Simulation summary

## Si(100)-(2×1), with one H on each dimer atom, recoil ejection of H from the surface, kick 25° from the outward normal at a random open azimuth to the H atom, which has 1 H-Si bond to the surface and is outermost, 1.18 nm² cell at 0 K
DFT-r2SCAN results
remark: Bader's method divides the host's own bonds unreliably
mean Bader charge ⟨q_Si⟩ of its bonding partners before the recoil: 0.60 e

## Si0.5Ge0.5(100)-(2×1), with one Cl on each dimer atom, recoil ejection of Cl from the surface, kick along the outward normal to the Cl atom, which has 1 Cl-Si bond to the surface and lies 0.11 Å below the highest atom, 1.22 nm² cell at 0 K
DFT-r2SCAN results
remark: Bader's method divides the host's own bonds unreliably
mean Bader charge ⟨q_Si⟩ of its bonding partners before the recoil: 1.02 e